compound & symmetry & case & method & calculated band gap [eV] \\
\hline
SrHOBr & #12 & - & r2SCAN+D3(BJ) & 5.11 \\
Nb2W2Mo & Fmm2 & (110) surface, 7.8 Å film & HSE06 hybrid DFT & 0.00 \\